Simulation summary

r2SCAN + transition-state theory gives an O vacancy in amorphous InGaZnO4 (cooled at 270 K/ps) (mean over samples) (remark: a learned potential made the glass; not checked against measurements) a log10 D (cm²/s) at 100 °C, EF at the CBM, with trapping in charge state 0 of -20.0, a log10 D (cm²/s) at 200 °C, EF at the CBM, with trapping in charge state 0 of -16.1, a log10 D (cm²/s) at 300 °C, EF at the CBM, with trapping in charge state 0 of -13.5 and a log10 D (cm²/s) at 400 °C, EF at the CBM, with trapping in charge state 0 of -11.7.